Formula  Symmetry  Case  Method  Remark  Result
hydrogen interstitial (H_i) in low-density amorphous InGaZnO₄, density 5.53 g/cc  -  168-atom sample no. 7, Fermi level at the conduction band minimum, against ½H2  HSE06 (relaxed in HSE06)  a learned potential made the glass; not checked against measurements  formation energy of the most favorable site in the +1 charge state -0.94 eV; energy of formation at the most favourable site (charge -1, only the hydride included at -1) 0.07 eV
gaseous Fe(C4H6)(CO)  -  name: (butadiene)(carbonyl)iron  binary-encounter-Bethe (BEB) theory on Hartree-Fock orbitals with an ωB97M-V threshold  not checked against measurements; Hartree-Fock's electronic state may differ from DFT's; spin-contaminated  electron-impact ionisation rate coefficient for Maxwellian electrons at kT = 2 eV 7e-16 m³/s; electron-impact ionisation rate coefficient for Maxwellian electrons at kT = 3 eV 3.9e-15 m³/s; electron-impact ionisation rate coefficient for Maxwellian electrons at kT = 5 eV 2e-14 m³/s; electron-impact ionisation rate coefficient for Maxwellian electrons at kT = 10 eV 9.6e-14 m³/s
short-circuited SrRuO₃/BaTiO₃/SrRuO₃ (001) capacitor with a tetragonal P4mm film and SrO-terminated electrodes  -  17 cation planes thick, ending in TiO2, cubic perovskite SrRuO3 strained to fit the film, abrupt single-domain model, with Hf in place of all the outermost cations at its top interface, at the bottom electrode  PBEsol on r2SCAN+rVV10 geometries  the same calculation in r2SCAN+rVV10 missed its lab check; a band edge may be pinned at the Fermi level; includes any change in the interface's bonding  change in electron Schottky barrier height on polarization reversal (P away from minus toward the electrode) 0.72 eV
the reaction BHF* → BF* + H* on Ir(211)  -  -  RPBE//rev-vdW-DF2  the saddle is mainly another motion than the bond's breaking  activation energy (Ea) relative to the adsorbed reactant state 0.02 eV
clean (001)-oriented C54 TiSi₂ surface  -  C atom (bonded to H and 2 C; one of 4 alike) of intact adsorbed RuCp2, coverage 0.64 per nm²  RPBE ΔSCF on r2SCAN+rVV10 geometries  its lab check passed, but had no case like this; the thin slab distorts; the surface is metastable, as it has a lower form; partly dissociated, with a bond stretched by over 18%; a charge-transfer final state, so the main line may lie higher  C 1s BE (vs. EF, one-point calibration to experiment) 284.12 eV
substitutional N at the O site in a-InGaZnO with In:Ga:Zn = 2:1:3  -  charge 0, with N bonded to Ga at 1.84 Å, Zn at 1.89 Å, Zn at 1.95 Å  r²SCAN  a learned potential made the glass  net charge on that N (Bader partitioning) -1.13 e
orthorhombic HfZrO₄  Cmmm  fluorine interstitial (Fᵢ)  HSE  a lower state may be missing; this method missed its lab check  lowest charge state that is stable -1 e
gas-phase ligand-exchange reaction NiCl₂ + AlH₃ → NiHCl + AlH₂Cl  -  -  collision-limit rate theory on PW6B95-D3(BJ)//ωB97X-D3(BJ)  not checked against measurements; no saddle was found, and the real rate may be far lower; the pair may be trapped as a complex  log10 of an upper bound on the high-pressure-limit rate coefficient in cm³ molecule⁻¹ s⁻¹ at 100 °C -9.3; log10 of an upper bound on the high-pressure-limit rate coefficient in cm³ molecule⁻¹ s⁻¹ at 200 °C -9.3; log10 of an upper bound on the high-pressure-limit rate coefficient in cm³ molecule⁻¹ s⁻¹ at 300 °C -9.3; log10 of an upper bound on the high-pressure-limit rate coefficient in cm³ molecule⁻¹ s⁻¹ at 400 °C -9.2
gaseous Ga(iPr)3⁺  -  doublet, cation of: triisopropylgallium  ωB97X-D3(BJ)  -  shortest distance from the central gallium atom to a ligand carbon atom 1.953 Å; longest centre–ligand distance r_max(Ga–C) 2.276 Å; smallest ∠(C–Ga–C) 104 deg; largest carbon–gallium–carbon bond angle 150 deg
4H-SiC  P6₃mc  titanium interstitial (Tiᵢ), 4H polytype, charge +2, spin 1, about C3v symmetry, nucleus: Ti with 6 C at 2.09 to 2.34 Å and 6 Si at 2.22 to 2.53 Å, part of the defect and with the most spin  PBEsol on HSE06 geometries  -  Voronoi spin population of the atom 0.969 electrons
gaseous COF2⁻  -  doublet, anion of: carbonyl fluoride  ωB97X-D3(BJ)  -  C-O internuclear distance 1.224 Å; central atom–ligand distance d(C–F) 1.454 Å; fluorine–carbon–fluorine angle 101 deg; angle F-C-O 117 deg
hydroxylated tetragonal SrTiO3(001), SrO-ended, with 3.3 OH that bridge two Sr and 3.3 lattice OH per nm²  -  surface Ti atom (bonded to 6 O; 3.5 Å below the surface's top heavy atom; one of 4 alike)  HSE06 ΔSCF on r2SCAN+rVV10 geometries  its lab check passed, but had no case like this; the real surface's full reconstruction is left out; the surface is metastable, as it has a lower form; its calibration, in a metal, may not carry over; less sure for a transition metal in a compound  vacuum-referenced Ti 2p3/2 core-level binding energy calibrated against one experimental peak 460.48 eV
gallium zinc oxide (amorphous, 1 Ga per 5 Zn)  -  O atom (neighbours Zn at 1.83 Å (which has 4 O), Zn at 1.90 Å (4 O), Zn at 1.90 Å (4 O); 3.15 Å from the defect) at an O vacancy (charge 0; the missing O was bonded to 4 Zn; nearest metals Zn at 1.4 Å, Zn at 1.9 Å, Zn at 1.9 Å, Ga at 3.3 Å and Zn at 3.5 Å)  LAK ΔSCF on r2SCAN geometries  not checked against measurements; a learned potential made the glass  O 1s core-level binding energy shift relative to the O average in the defect-free film -0.84 eV
alpha-quartz SiO2  P3221  Mg on Si's site, net spin 0 μB at charge 0 and 1 μB at charge -1  r²SCAN  it has rearranged away from the named sites; the spin is unsure; a lower electronic state was found; one vibration describes it poorly; such values missed their lab check  S (q = 0, from the q = -1 geometry) 9.9; energy of the effective phonon mode at charge 0, 1D configuration coordinate for the 0/-1 transition 41 meV; S (q = -1, from the q = 0 geometry) 160; energy of the effective phonon mode at charge -1, 1D configuration coordinate for the 0/-1 transition 33 meV
gaseous AsCl2(NEtMe)⁻  -  doublet, anion of: dichloro(ethylmethylamino)arsine  ωB97X-D3(BJ)  -  highest chlorine atomic spin population (Hirshfeld) 0.07; Hirshfeld spin population on the NEtMe ligand 0.14
monoclinic Ga₂O₃  -  substitutional arsenic impurity at the gallium site (As(Ga)), octahedral Ga site, charge +2  GGA-PBEsol  -  5th to 6th shortest As–O interatomic distance 1.92 Å; As–O stretching force constant for the 5th to 6th nearest O atoms 3.5 eV/Å²